interstitial Zr in amorphous Si3N4, charge 0, mean over cells | DD-PBE0 on r2SCAN geometries (remark: not checked against measurements; a learned potential made the glass; an electronic state is unsure; the guest binds to a flaw of the glass in some cells; a lower path may be missing) | migration barrier over 10 Å from the lowest-energy site: 5.43 eV
an extra Rh atom in amorphous Al3O3N, charge 0, mean over cells | r2SCAN (remark: not checked against measurements; a learned potential made the glass) | migration barrier over 10 Å from the lowest-energy site: 2.02 eV
additional Ag atom in F-doped silica glass (SiOF) with 7% F, charge 0, mean over cells | HSE06 on r2SCAN geometries (remark: not checked against measurements; the glass is a bond-switching model) | migration barrier over 10 Å from the lowest-energy site: 0.99 eV
interstitial Ba in amorphous Si2N2O, charge 0, mean over cells | DD-PBE0 on r2SCAN geometries (remark: not checked against measurements; a learned potential made the glass; the guest binds to a flaw of the glass in some cells; a lower path may be missing) | migration barrier over 10 Å from the lowest-energy site: 5.60 eV
interstitial W in amorphous Si4O5N2, charge +1, mean over cells | HSE06 on r2SCAN geometries (remark: not checked against measurements; a learned potential made the glass) | migration barrier over 10 Å from the lowest-energy site: 3.56 eV
interstitial Ni in amorphous Zn2SiO4, charge +2, mean over cells | HSE06 on r2SCAN geometries (remark: not checked against measurements; a learned potential made the glass) | migration barrier over 10 Å from the lowest-energy site: 2.50 eV
an extra Mo atom in amorphous Zn2SiO4, charge 0, mean over cells | r2SCAN (remark: not checked against measurements; a learned potential made the glass; charge or spin leaves the guest in some cells; a saddle is unconfirmed; a lower path may be missing) | migration barrier over 10 Å from the lowest-energy site: 2.91 eV
interstitial Y in amorphous Zr2Al2O7, charge +3, mean over cells | HSE06 on r2SCAN geometries (remark: not checked against measurements; a learned potential made the glass; a lower path may be missing) | migration barrier over 10 Å from the lowest-energy site: 4.34 eV
interstitial Ir in amorphous Ga2O3, charge +2, mean over cells | PBEsol on r2SCAN geometries (remark: not checked against measurements; a learned potential made the glass; charge or spin leaves the guest in some cells; a lower path may be missing; the glass settles at the lowest site, which raises the barrier) | migration barrier over 10 Å from the lowest-energy site: 4.11 eV
an extra Ge atom in phosphosilicate glass with one P to eight Si, charge 0, mean over cells | r2SCAN+rVV10 on r2SCAN geometries (remark: not checked against measurements; the glass is a bond-switching model; a lower path may be missing) | migration barrier over 10 Å from the lowest-energy site: 2.45 eV
one additional Ni atom in a low-density amorphous SiO2 network, charge 0, mean over cells | HSE06 on r2SCAN geometries (remark: not checked against measurements; the glass is a bond-switching model) | migration barrier over 10 Å from the lowest-energy site: 1.31 eV
interstitial Al in amorphous La2Hf2O7, charge +3, mean over cells | r2SCAN+rVV10 on r2SCAN geometries (remark: not checked against measurements; a learned potential made the glass; a lower path may be missing) | migration barrier over 10 Å from the lowest-energy site: 3.12 eV